- galena (PbS) (Fm-3m), interstitial Ar: DD-RSH-CAM shortest Ar–Pb bond length, q = 0 2.93 Å